1. C14H12O3N4 [P2_1], gap: HSE06, wavelength: 589, thickness: 500: r2SCAN+D4 computed Kane energy of the transition across the least direct gap 0.19 eV
2. Sc3In5 [Cmmm]: PET-OMATPES, in a cluster expansion on structures that the potential relaxed and DFT didn't ordering energy by a learned potential's cluster expansion 169 meV per atom